Simulation summary

Crystal & Symmetry & Case & Functional & Debye temperature Θ$_D$ from the average sound velocity [K] & measured \\
\hline
MgZnSn2O6 & R3 & - & PBEsol & 475.4 & - \\
ordered AlP$_{0.5}$As$_{0.5}$ & Cm, #8 & - & PET-OMat-S (machine-learned potential) & 445.1 & - \\
beta-Y2Si2O7 & C2/m & - & MACE-MPA-0 (machine-learned potential) & 539.4 & - \\
wurtzite GaN & P6$_3$mc, #186 & - & PBE & 606.5 & Debye temperature = 600 K (wurtzite) \\
HgZn3S2Se2 & P3m1 & - & PBE+D4 & 241.3 & - \\
ZnSnO$_3$ & C2/m, #12 & - & PBE & 398.0 & - \\
ordered Ge$_{0.875}$Si$_{0.125}$ & Pmn2$_1$, #31 & - & PET-OMAD-S (machine-learned potential) & 346.0 & - \\
AgAlCl$_4$ & P$\bar{4}$2c, #112 & - & PBEsol & 107.3 & - \\
CuAu-ordered GaP$_{0.5}$As$_{0.5}$ & - & - & PBE & 371.2 & - \\
Ag$_2$O & P$\bar{3}$m1, #164 & in the unit cell of Ag$_2$F & revPBE+D3(BJ) & 228.7 & unstrained Ag2O (Pn-3m): Debye temperature = 90 K \\
LuAgV$_4$O$_{12}$ & P$\bar{1}$, #2 & - & PBEsol & 311.5 & - \\
ordered In$_{0.5}$Ga$_{0.5}$P$_{0.75}$Sb$_{0.25}$ & Amm2, #38 & - & MACE-MPA-0 (machine-learned potential) & 273.6 & - \\